First-principles data

[HSE06@PBE] Na2CdSnTe4 in I-42m, (100) surface, 8.2 Å film: theoretical minimum direct band gap = 1.753 eV
[HSE06@PBE] AlB₂N₃ in Cc, no. 9, (010) facet, slab thickness = 4.0 Å: theoretical minimum direct band gap = 3.911 eV
[r²SCAN] B1 CdO, (001) facet, slab thickness = 4.7 Å: theoretical minimum direct band gap = 1.827 eV; vs observed: bulk CdO (Fm-3m): smallest direct gap = 2.3 eV (approximate)
[HSEsol] SnCu₂S₃ in Cc, no. 9, (010) facet, slab thickness = 17.4 Å: theoretical minimum direct band gap = 0.737 eV